| compound | symmetry | case | functional | bond length N-N (at the defect) [Å] |
|---|---|---|---|---|
| monoclinic ZrO2 | P21/c | N on O's site next to N on O's site, charge +1, at a 3-fold site of O, C1 symmetry | RPBE at r2SCAN's lattice | 1.354 |
| AlN | - | (N_i + Sc_Al) complex, charge state -1, Cs symmetry | HSE06 at r2SCAN's lattice | 1.466 |
| cubic BN | - | N_i, +1 charge state, point group D2d | PBEsol at r2SCAN's lattice | 1.246 |